DFT results

| Formula | Symmetry | Case | Method | Result |
|---|---|---|---|---|
| Cu2ZnSi0.083Ge0.917Te4 | I-42m, #121 | disordered solid solution | r2SCAN+rVV10 | avg. NN spacing (Si–Te) 2.56 Å; avg. NN spacing (Ge–Te) 2.63 Å |
| MgSiAs0.733P1.267 | I-42d, #122 | disordered solid solution | r2SCAN | avg. NN spacing (Mg–P) 2.55 Å; avg. NN spacing (Mg–As) 2.60 Å; avg. NN spacing (Si–P) 2.26 Å; avg. NN spacing (Si–As) 2.35 Å |
| Co2MnGe0.25Sn0.75 | Fm-3m, #225 | disordered solid solution | r2SCAN | avg. NN spacing (Co–Ge) 2.48 Å; avg. NN spacing (Co–Sn) 2.57 Å |
| BAs0.508P0.492 | F-43m, #216 | disordered solid solution | r2SCAN | avg. NN spacing (B–P) 1.98 Å; avg. NN spacing (B–As) 2.06 Å |
| Mg0.75Zn1.25PN3 | Cmc21, #36 | disordered solid solution | r2SCAN | avg. NN spacing (Zn–N) 2.05 Å; avg. NN spacing (Mg–N) 2.07 Å |
| Mg2Ge0.971C0.029 | Fm-3m, #225 | disordered solid solution | r2SCAN | avg. NN spacing (Mg–Ge) 2.75 Å; avg. NN spacing (Mg–C) 2.56 Å |
| Sc0.75Al1.25O3 | R-3c, #167 | disordered solid solution | r2SCAN | avg. NN spacing (Al–O) 1.95 Å; avg. NN spacing (Sc–O) 2.09 Å |
| Al0.631In0.369P | F-43m, #216 | disordered solid solution | r2SCAN+rVV10 | avg. NN spacing (In–P) 2.53 Å; avg. NN spacing (Al–P) 2.38 Å |
| Fe1.25In0.75O3 | R-3c | random alloy | r2SCAN+U | avg. NN spacing (Fe–O) 2.06 Å; avg. NN spacing (In–O) 2.17 Å |
| CdSiP1.5As0.5 | I-42d, #122 | disordered solid solution | r2SCAN | avg. NN spacing (Cd–As) 2.63 Å; avg. NN spacing (Cd–P) 2.57 Å; avg. NN spacing (Si–As) 2.35 Å; avg. NN spacing (Si–P) 2.26 Å |
| CdSe0.75S0.25 | P63mc, #186 | disordered solid solution | r2SCAN+rVV10 | avg. NN spacing (Cd–S) 2.55 Å; avg. NN spacing (Cd–Se) 2.64 Å |
| Al0.508Ir0.492 | Fm-3m, #225 | disordered solid solution | r2SCAN | average Ir–Ir nearest-neighbor distance 2.82 Å; avg. NN spacing (Ir–Al) 2.66 Å; average Al–Al nearest-neighbor distance 2.85 Å |